First-principles data

We ran r2SCAN+rVV10 on CIPS (CIPS) in Cc, monoclinic and found that its ΔHf is -0.45 eV per atom. We ran DFT (r2SCAN) on Na8Sr in I4/mmm and found that its crystallographic density Dx is 1.24 g/cc, its decomposition energy (negative if stable) is 22 meV per atom, its atomization energy per atom is 1.14 eV per atom and its density of states at the Fermi level is 0.56 per eV per atom.